Simulation summary

When dissociative electron attachment to gas-phase B$_2$Br$_4$ yielding BBr$_2$BBr⁻ + Br (parent molecule: diboron tetrabromide) is calculated with CCSD(T)//ωB97X-D3(BJ) (remark: not checked against measurements; a ground state's spin is unsure), the thermodynamic threshold (T = 0 K) is 2.04 eV.

We ran LAK on r²SCAN geometries on a Zn atom (bonded to 4 O at 1.93 to 2.04 Å) in amorphous Ga-Zn oxide (Ga:Zn = 1:2) (defect-free, quenched sample 2) (remark: such values missed their lab check; a learned potential made the glass) and found that its QCC C_Q for Zn-67 is -10.9 MHz.

We ran LAK on r²SCAN geometries on an O atom (bonded to 2 In and 1 Ga; 2.96 Å from the defect) at an O vacancy holding two H (charge +2; as one H on metal and a hydroxyl; the missing O was bonded to 3 In and 1 Zn; nearest metals In at 2.1 Å, In at 2.1 Å, In at 2.6 Å, Zn at 2.7 Å and In at 3.6 Å) in a-In–Ga–Zn–O with cation ratio In:Ga:Zn = 5:1:3 (remark: such values missed their lab check; a learned potential made the glass; includes a lasting rearrangement of the glass) and found that its C_Q (e²qQ/h) of ¹⁷O is 3.99 MHz.

When an unsupported 8-cation-layer (011) slab cleaved from ferroelectric o-HfO$_2$ (Pca21) (polar axis ∥ c, double-sided HF adsorption at 3 per 37 Å² per face) is calculated with r²SCAN on r²SCAN+rVV10 geometries (remark: not checked against measurements; sensitive to the arrangement of H), the vacuum level offset ΔE$_{vac}$ (positive polar face minus negative polar face) is -1.75 eV.